| Formula | Space group | Method | Bulk modulus [GPa] |
|---|---|---|---|
| NiPt₂Hf | I4/mmm, No. 139 | PET-OMat-S (machine-learned potential) | 210 |
| Ge7C | Pmm2 | PET-OMat-S (machine-learned potential) | 69 |
| HfLi₂Ba₂S₅ | C2/m, No. 12 | PET-MAD-S 1.6 (machine-learned potential) | 46 |
| HgMg₃N₂O | P4/mmm, No. 123 | HSE | 129 |